DFT results

ilmenite-type LiNbO3 (space group R-3), (10-11) surface, 4.3 Å film | DFT (PBE) | IP 7.09 eV